Formula	Method	Remark	Energy of substitutional Th relative to the lowest-energy Th configuration there [eV]	Energy of the Th–vacancy pair on the Ir lattice sites above the Th ground-state configuration there [eV]
diffusion of Th within the plane of the Σ3 (112)/[1-10] symmetric tilt GB of FCC Ir	DFT (r2SCAN)	this method missed its lab check	0.31	0.00